compound & case & functional & remark & core-level Si 2p3/2 binding energy (from the Fermi level, calibrated to one measured line) [eV] \\
\hline
bare Cu(111) & Si atom (in H3OSi; bonded to 2 H and O, and to 3 Cu of the surface) of reacted SiH3(OH) (split into H3OSi (on Cu) and H (on Cu)), coverage 1.14 per nm² & r²SCAN ΔSCF on r²SCAN+rVV10 geometries & its lab check passed, but had no case like this; other products may be lower & 100.12 \\